We ran HSE06+D3(BJ) on monoclinic zirconium molybdate (ZrMo$_2$O$_8$) (No. 12) (uniaxially strained by +1.6% along [001]) and found that its theoretical lowest direct bandgap is 4.455 eV.

We ran PET-OMat-S (machine-learned potential) on Hf10Al6N (P-31m) and found that its ΔH$_f$ is -0.5 eV per atom.

We ran r2SCAN meta-GGA on trigonal Ga$_8$As$_3$Sb$_5$ (No. 156) and found that its ΔH$_f$ is -0.3 eV per atom.

When tetragonal Ga$_6$Ni$_2$Co$_3$Rh (No. 139) (-3% biaxial strain parallel to (110)) is calculated with DFT (PBEsol), the volume per atom is 12 Å3/atom.

We ran PET-MAD-S 1.6 (machine-learned potential) on tetragonal TiHgCdSe$_4$ (No. 82) and found that its minimum optical phonon frequency ω$_{min}$ at the Γ point (imaginary modes negative) is 37.81 cm^-1.

We ran HSE06 hybrid DFT on monoclinic Hg$_2$MgSe$_3$ (No. 9) and found that its electron effective mass is 0.09 m_0.

We ran PET-OMat-S (machine-learned potential) on monoclinic NiPtHf$_2$Si$_4$ (No. 6) (+0.75% biaxial strain parallel to (001)) and found that its strain energy is 1.235 meV per atom and its mean biaxial stress (tension positive) is 1.685 GPa.

When monoclinic Ge$_2$TiCl$_7$F (No. 8) is calculated with r2SCAN+rVV10, the theoretical E$_g$ is 1.8 eV.

We ran r2SCAN+rVV10 on triclinic C$_{10}$H$_{10}$FeN$_4$O$_{10}$ (No. 2) and found that its largest atomic spin magnetic moment is 3.566 Bohr magnetons.

When tetragonal IrBa$_2$O$_4$ (No. 139) ((100)-plane biaxial strain: +1.6%, cell clamped out of plane) is calculated with DFT-LDA, the DOS near E$_F$ (about ±0.2 eV) is 0.562 states/eV per atom.

When rhombohedral Al$_5$In$_2$P$_5$Sb$_2$ (No. 160) (uniaxially strained by -3% along [11$\bar{2}$0]) is calculated with DFT (PBEsol), the volume per atom is 24 Å3/atom.

When trigonal FeBaSbO$_6$ (No. 149) is calculated with DFT (PBEsol), the ΔH$_f$ is -1.8 eV per atom.

When Mn5Ru (Amm2) is calculated with MACE-MPA-0 (machine-learned potential), the modulus of rigidity (Hill average) is 73.04 GPa, the VRH Young's modulus is 192.1 GPa, the isotropic Poisson ratio (VRH) is 0.315, the longitudinal sound velocity v$_l$ (polycrystalline) is 5.478 km s⁻¹, the isotropic aggregate V$_S$ is 2.848 km s⁻¹ and the θ$_D$ from elastic constants is 419.8 K.

When triclinic Pb$_5$GeO$_8$ (No. 2) ((001)-plane biaxial strain: +2%, cell clamped out of plane) is calculated with vdW-DF-cx (remark: doubtful), the hole conductivity effective mass (directional harmonic mean) is 1.628 m_0.

When Co3Pd (P-6m2) is calculated with DFT (PBEsol) (remark: doubtful), the MAE (positive for easy axis) is 0.092 meV per atom and the K$_u$ is 1.278 MJ/m³.

We ran DFT (PBEsol) on monoclinic Tl$_5$Ir$_2$ (No. 15) (remark: without LO-TO splitting) and found that its maximum zone-center phonon frequency (no LO-TO splitting) is 161 cm^-1.